Calculated properties

Task: estimate the DFT (r2SCAN) result for MgSiP$_2$ [Cm].
Answer: average P-site bond length (first coordination sphere) 2.277 angstrom

Q: What does hybrid DFT (HSE06) give for Sr$_2$P$_2$O$_2$S$_3$ [C2/m]?
A: The average P-site bond length (first coordination sphere) is 1.563 angstrom.